{"compound": "alpha-cristobalite SiO2 (101) surface carrying 4.9 × 10¹⁴ single silanols/cm²", "system": "band of the rock of CH3 bonded to N (the higher in wavenumber of 2 such; one mode per cell) at the reacting site after the step O-HfCl3* + Me2NNH2 → O-HfCl2(NHNMe2)* + HCl (earlier: HfCl4 binds at O-H and loses Cl as HCl), in-plane cell area of 1.6 nm²", "method": "PBEsol", "remark": "not checked against measurements; the product may have lower forms; rough, from few k-points", "infrared intensity (per cell, summed over both in-plane directions) [km/mol]": 2.1}